First-principles data

- TiNbPd2 (P4/mmm): HSE06 lowest optical phonon at the zone centre (negative if imaginary) 97.78 cm⁻¹
- O6 Se1 Te1 (#148), -1.2% uniaxial strain along [0001]: rev-vdW-DF2 volume 11.1 Å³/atom